VRhPt2 (Amm2) was studied in r²SCAN, where its unsigned on-site spin magnetic moment (Rh, w/ SOC) equals 0.39 Bohr magnetons, its unsigned on-site spin magnetic moment (Pt, w/ SOC) equals 0.13 Bohr magnetons and its net spin moment μ$_{S}$ from a spin-orbit calculation equals 0.29 μB per formula unit.